Task: estimate the r2SCAN on HSE06 geometries result for a P_Si-Ti_Si pair in β-trisilicon tetranitride (P63/m, no. 176) (defect charge 0, electron spin 1/2, point symmetry ~C1).
Answer: net spin on all the N atoms 0.12 electrons, net spin on all the P atoms 0.01 electrons, net spin on all the Si atoms 0.08 electrons and net spin on all the Ti atoms 0.79 electrons